gaseous GaCl2(dmp) (name: dichloro(3-dimethylaminopropyl)gallium) was studied in binary-encounter-Bethe (BEB) theory on Hartree-Fock orbitals with an ωB97M-V threshold (remark: not checked against measurements), where its total electron impact ionisation cross-section at 10 eV equals 0.0606 Å², its total electron impact ionisation cross-section at 12 eV equals 0.484 Å², its total electron impact ionisation cross-section at 15 eV equals 2.65 Å², its total electron impact ionisation cross-section at 20 eV equals 7.65 Å², its total electron impact ionisation cross-section at 30 eV equals 15.2 Å² and its total electron impact ionisation cross-section at 50 eV equals 21.7 Å².